Simulation summary

Task: estimate the PBE+D3(BJ) result for TiSn2Se6 (No. 12).
Answer: density of electronic states g(E) within roughly 0.2 eV on either side of the Fermi level 0.262 states/eV per atom